[LDA] cubic CoFeNbSi(110) slab (F-43m, #216), 6.2 Å film: net magnetic moment μ = 0.00 μB per atom
[AM05] VSn3O8 (Immm): net magnetic moment μ = 0.08 μB per atom
[PBEsol] rutile MoO2 (P42/mnm, #136): net magnetic moment μ = 0.62 μB per atom
[LDA] NiAs-type CrSb(11-20) slab (P63/mmc, #194), 5.9 Å film: net magnetic moment μ = 1.52 μB per atom
[PBEsol] NiIn2O4 (Fd-3m): net magnetic moment μ = 0.29 μB per atom
[revTPSS] cubic NiFe3O4 (Pm-3m, #221): net magnetic moment μ = 1.75 μB per atom
[PBEsol] orthorhombic AgCo2Ir(110) slab (Pmmm, #47), 4.3 Å film: net magnetic moment μ = 1.17 μB per atom
[PBE] IrMn (P4/mmm): net magnetic moment μ = 0.52 μB per atom
[PBEsol] tetragonal Ru2CrZr(110) slab (P4/mmm, #123), 8.9 Å film: net magnetic moment μ = 0.47 μB per atom
[PBEsol] Ta2MoCo (Fm-3m): net magnetic moment μ = 0.24 μB per atom
[LDA] α-Co(0001) slab (P63/mmc, #194), 4.0 Å film: net magnetic moment μ = 1.72 μB per atom
[revPBE] CoZn (P6/mmm), (10-10) surface, 7.1 Å film: net magnetic moment μ = 0.69 μB per atom